DFT results

## ZrCr6Ge6 (space group P6/mmm)
PET-OMat-S (machine-learned potential) results
G_VRH: 102.0 GPa
modulus of elasticity (Hill average): 252.3 GPa
C11: 277.4 GPa
C12: 89.41 GPa
C13: 89.65 GPa
C33: 351.3 GPa

## hafnium copper germanide Hf2CuGe, film, in (010) orientation,, about 8 Å thick (on the ordered crystal's own axes)
DFT-PBEsol results
lattice constant a: 5.308 Å
unit-cell parameter b: 7.435 Å
mean NN distance: 2.524 Å
thickness between the outermost atoms: 5.976 Å

## Hf2TaS3Te3, P dopant on a Te site (PTe) (site 2 of 3) in a sheet, 1 in 9
r2SCAN+D3(BJ) results
work function Φ: 4.83 eV

## CdIn2Se4 (space group Fmm2), Pb substituting for In (site 2 of 2), 1 in 8
rVV10 results
remark: doubtful: it includes the strain energy of another functional's geometry
substitutional energy: 1.07 eV